According to r2SCAN meta-GGA, the (100) face of Hg₂ZnTeS₂ (Imm2) (film thickness 6.4 Å) has an E_vac − E_VBM of 5.75 eV.
At the DFT (PBEsol) level, the (101) face of Bi₂O₂Te (I4/mmm) (film thickness 7.6 Å) shows an E_vac − E_VBM of 4.14 eV.
At the r2SCAN meta-GGA level, a free-standing 2D crystal of Pb₃Bi₅SbTe₁₂ shows an E_vac − E_VBM of 5.55 eV.
At the HSE06@PBE level, a free-standing 2D crystal of ordered Sb₂Se₀.₅Te₂.₅ shows an E_vac − E_VBM of 5.12 eV.
According to DFT-LDA, the (001) face of alpha-cristobalite SiO₂ (P4₁2₁2) (film thickness 12.4 Å) has an E_vac − E_VBM of 8.39 eV. In the lab, SiO2 (amorphous) shows an ionisation energy of 9.4 eV.
According to PBE+D3(BJ), the (112̄0) face of hexagonal ZnTe (P6₃mc) (film thickness 8.5 Å) has an E_vac − E_VBM of 5.07 eV. In the lab, ZnTe (F-43m) shows an ionisation energy of 5.79 eV.
According to DFT-LDA, the (112̄0) face of ordered Ga₀.₅Al₀.₅N (P3m1) (film thickness 7.9 Å) has an E_vac − E_VBM of 6.03 eV.
At the DFT (PBE) level, the (112̄0) face of MgZrN₂ (R3̄m) (film thickness 9.7 Å) shows an E_vac − E_VBM of 3.91 eV.
At the DFT (PBE) level, the (100) face of orthorhombic LaScO₃ (film thickness 5.8 Å) shows an E_vac − E_VBM of 5.17 eV.
At the HSE06 hybrid DFT level, the (110) surface of zinc-blende AlP (F-43m) (9.7 Å film) shows an E_vac − E_VBM of 6.22 eV.
According to HSE06@PBE, the (010) face of ordered Mg₀.₅Zn₀.₅O (Cm) (film thickness 5.0 Å) has an E_vac − E_VBM of 7.07 eV.
According to DFT (PBE), the (11-20) surface of CdHgSeTe (R3m) (6.8 Å film) has an E_vac − E_VBM of 5.27 eV.